Computed values

Crystal	Symmetry	System	Theory	Remark	Net moment [μB/atom]
tetragonal ScCo4Sb2	P42/mnm	-	HSEsol	-	1.0
tetragonal Ti5Co4Cu	P4/mmm	(110)-oriented surface, 4.1-Å-thick slab	PBEsol	-	0.0
Ni2Cu	C2/c	(001) surface, 10.1 Å film	HSEsol	doubtful: the cells may be in different spin or electronic states, so their differences needn't come from the stated change	0.6
Fe2Ir4Pt3	C2/m	-	TM	not the ground state	0.7
SrCuMnSe3	P21/m	(010) surface, 7.8 Å film	r2SCAN	-	0.7
hexagonal MgFe2	P63/mmc	-	MGGAC	-	1.7
tetragonal Co3Pd	I4/mmm	-	TM	-	1.4
tetragonal YMnSiN	P4/nmm	(100)-oriented surface, 5.4-Å-thick slab	vdW-DF2	-	0.3
cubic NaRhF6	Fm-3m	(001)-oriented surface, 12.5-Å-thick slab	LDA	-	0.2
orthorhombic Ba2CuF6	Cmce	-	PBEsol+U	-	0.1
GdPt2Si2	P4/nmm	-	r2SCAN	-	1.4
tetragonal Fe2CoPtNi2	P4mm	(110)-oriented surface, 5.5-Å-thick slab	HISS	-	1.8